First-principles data

compound	space group	system	functional	remark	result	experimental value
Hf3Si2	P4/mbm	-	SevenNet-l3i5 (machine-learned potential)	-	elastic tensor component C$_{44}$ 79.93 GPa; Poisson's ratio (Voigt–Reuss–Hill average) 0.291; longitudinal sound velocity v$_{l}$ (polycrystalline) 4.620 km/s; transverse wave speed c$_{T}$ in a polycrystalline solid 2.508 km/s; Debye temperature from elastic constants 317.0 K	-
CoFeCrYC	Pmmm	-	optPBE-vdW	-	theoretical energy band gap 0.0 eV	-
Ni$_{2}$PdCo$_{5}$	R3m	at 5 GPa	SOGGA	-	density of states N(E) averaged over approximately E$_{F}$ ± 0.2 eV 1.187 states/eV per atom; spin polarisation of the electronic states near the Fermi level -72.46 %; maximum site-projected spin moment 1.720 μB	-
Mo$_{3}$TaO$_{8}$	R-3	on the lattice of TaRu3O8	PBEsol	-	theoretical energy band gap 0.0 eV	-
Nb$_{3}$TaC$_{4}$	Pm-3m	-	TPSS	-	cell volume per atom 11 Å³/atom	-
CsCl-type RuHf	-	+3% uniaxial strain along [111], other dimensions held	PET-MAD-S 1.6 (machine-learned potential)	-	ΔE vs. the undeformed cell 10.18 meV per atom; stress along the uniaxial loading direction (positive for tension) 6.247 GPa	-
HgCd$_{4}$S$_{4}$Te	Imm2	-	r2SCAN	-	Debye temperature from elastic constants 187.3 K	-
Mn4Co2GaSi	P-4m2	+2.4% biaxial strain in the (001) plane, other dimensions held	PBEsol+DMFT	-	largest persistent d-electron local moment in the paramagnet 2.868 μB; maximum short-time (τ = 0) d-shell moment 3.183 μB	-
NaAgMnTe2	Cm	at 1.5 GPa	PBEsol	-	cell volume per atom 25 Å³/atom	-
Ni3N	P6322	-	r2SCAN	-	a 4.572 angstrom; unit-cell edge length c 4.241 angstrom; ρ 8.221 g/cm^3; avg. NN distance r$_{NN}$ 1.865 angstrom; minimum first-shell distance around Ni 1.865 angstrom; distance from nickel to the furthest atom in its first coordination sphere 1.865 angstrom	a = 4.622, c = 4.306 Å; Ni3N (hexagonal, P6322): density = 7.66 g/cm³
CdPb$_{4}$Se$_{5}$	I4/mmm	-	PBEsol	-	cell volume per atom 27 Å³/atom	-
Zr2S3Se	C2/m	-	rev-vdW-DF2	-	electron effective mass 0.44 mₑ	-
RuTiBaO$_{6}$	P-31c	-	r2SCAN	-	total magnetic moment per atom 0.2 Bohr magnetons per atom	-
C5H10N2O5	C2/c	at 0.5 GPa	LDA	-	theoretical energy band gap 4.5 eV	-
AlGa$_{2}$As$_{3}$	I-4m2	+2.4% biaxial strain in the (001) plane	r2SCAN	without LO-TO splitting	highest Γ-point phonon frequency 367 cm-1	-
HfZrTaO6	I4mm	-	AM05	-	density of states N(E) averaged over approximately E$_{F}$ ± 0.4 eV 0.463 states/eV per atom	-